First-principles data

Calculations on the La$_{\mathrm{Hf}}$-Zr$_{\mathrm{Hf}}$ complex in orthorhombic hafnium oxide in Pca2$_1$ (charge 0, spin 1/2, about C1 symmetry, nucleus: Hf with 7 O at 2.02 to 2.25 Å, 2.1 Å from the atom with the most spin) with HSE06 (remark: a lower, rearranged state exists; the electron may be partly the host's own; the isotropic part lacks core polarization) yield a ¹⁷⁷Hf HFC principal value A$_{ii}$ (lowest in magnitude) of -23.4 MHz, a ¹⁷⁷Hf HFC principal value A$_{ii}$ (second largest in magnitude) of -25.1 MHz and a principal component of A(¹⁷⁷Hf) with the largest absolute value of -26.9 MHz.